Simulation summary

## Sc4Co in I4/m, -0.5% biaxial strain in the (100) plane
DFT-r2SCAN results
remark: without LO-TO splitting
highest phonon wavenumber at q = 0 (without LO–TO splitting): 235 cm^-1